Calculated properties

formula	system	method	remark	log10 of the relative uptake rate on W(110) versus Si3N4 at 150 °C
clean W(110) vs. a-Si3N4 bearing 4.3 NH2/nm² and 4.3 NH/nm²	initial uptake of HfI4 after the inhibitor trimethoxy(propyl)silane (100 Pa; a layer with a one-molecule gap in each cell wherever it stays), partial pressure of the precursor: 10 Pa	transition-state theory on r2SCAN+rVV10 (no better than guessing on published processes)	this method missed its lab check on sticking probabilities; first steps on ideal surfaces, not a film's selectivity; one patch of a glass that a learned potential made; the slab has a lower form; this approach missed its lab check on selectivity	0.0